CaZn (Cmcm): calculated and measured properties

Density. Calculations give 3.47 g/cm³ with DFT-PBEsol, 3.4 g/cm³ with r2SCAN+rVV10, 3.35 g/cm³ with DFT-r2SCAN and 3.29 g/cm³ with DFT-PBE. Experiment gives 3.23 g/cm³ (CrB type, X-ray density, X-ray diffraction).